| formula | space group | functional | result |
|---|---|---|---|
| F₂O₄V₃ | C2/m, no. 12 | r²SCAN+U shifted to the HSE06 gap | zero-frequency electronic refractive index 2.37; high-frequency dielectric constant 5.60; index of refraction at 589 nm 3.10; optical birefringence (λ → ∞) 0.472; Δn(589 nm) 1.333; absorption threshold for vertical transitions at α = 1 μm⁻¹ 2.03 eV |
| O₈PbThV₂ | I4̄m2, no. 119 | r²SCAN shifted to the HSE06 gap | zero-frequency electronic refractive index 2.14; high-frequency dielectric constant 4.59; index of refraction at 589 nm 2.22; optical birefringence (λ → ∞) 0.185; Δn(589 nm) 0.207; Abbe value 20 |